Task: estimate the G0W0 with spin-orbit coupling result for IKO₃ (space group #1).
Answer: theoretical Eg 5.34 eV
Experimentally, it has an optical gap of 4.02 eV (single crystal, 298 K, optical absorption edge).

Task: estimate the DD-r2SCANH with spin-orbit coupling result for CaIn3P3 (space group P3m1).
Answer: theoretical Eg 1.41 eV

Q: What does HSE06 give for Cs2KSbBr6 (space group Fm-3m)?
A: The theoretical Eg is 3.59 eV.

Q: What does r2SCAN give for CrS (space group #194)?
A: The theoretical Eg is 0.00 eV.